Computed values

When tetragonal SnSi4Ge5 [I-4m2, no. 119] (biaxial ε∥ = -3.6%, (001) plane) is calculated with GFN1-xTB (tight binding), the frequency of the lowest Γ-point optical mode (negative values denote imaginary frequencies) is 31.09 cm⁻¹.
When tetragonal HfNbNi2 intermetallic [P4/mmm, no. 123] (at 9 GPa) is calculated with DFT (PBEsol), the frequency of the lowest Γ-point optical mode (negative values denote imaginary frequencies) is 113.3 cm⁻¹.
When Al2PAs [P-4m2] (+1.8% shear strain between [100] and [001]) is calculated with DFT-LDA, the frequency of the lowest Γ-point optical mode (negative values denote imaginary frequencies) is 118.9 cm⁻¹.
We ran PET-OMat-S (machine-learned potential) on ZrTaTi2Si4 [Pmmm] and found that its frequency of the lowest Γ-point optical mode (negative values denote imaginary frequencies) is -82.86 cm⁻¹.
We ran DFT (PBEsol) on AlB2-type ScB2 [P6/mmm] (+1% uniaxial strain along [11-20]) and found that its frequency of the lowest Γ-point optical mode (negative values denote imaginary frequencies) is 422.4 cm⁻¹.
When beta-SiC (biaxial ε∥ = +1%, (111) plane) is calculated with Tersoff (force field), the frequency of the lowest Γ-point optical mode (negative values denote imaginary frequencies) is 961.1 cm⁻¹.
We ran MACE-MPA-0 (machine-learned potential) on tetragonal Cd3S2Se [I-4m2, no. 119] and found that its frequency of the lowest Γ-point optical mode (negative values denote imaginary frequencies) is 39.97 cm⁻¹.
When trigonal Se [P3221] is calculated with PBE+D3(BJ) (remark: doubtful: it relaxed to a cell whose proportions differ from the given one's by over 8%), the frequency of the lowest Γ-point optical mode (negative values denote imaginary frequencies) is 125.6 cm⁻¹.
When triclinic Sn2Si7C [P1, no. 1] is calculated with DFT (PBEsol) (remark: doubtful: it relaxed to a cell whose proportions differ from the given one's by over 8%), the frequency of the lowest Γ-point optical mode (negative values denote imaginary frequencies) is 58.28 cm⁻¹.
We ran DFT (PBE) on monoclinic CdZn3S3Se [Cm, no. 8] and found that its frequency of the lowest Γ-point optical mode (negative values denote imaginary frequencies) is 51.99 cm⁻¹, its mean high-frequency relative permittivity is 6.254 and its long-wavelength refractive index n∞ averaged over polarisation directions is 2.501.
When tetragonal Hg3S2Te [I-4m2, no. 119] is calculated with DFT (PBE), the frequency of the lowest Γ-point optical mode (negative values denote imaginary frequencies) is 16.20 cm⁻¹.
We ran PET-OMat-S (machine-learned potential) on trigonal HgPbSe2 (mercury lead selenide) [P3m1, no. 156] and found that its frequency of the lowest Γ-point optical mode (negative values denote imaginary frequencies) is 15.17 cm⁻¹.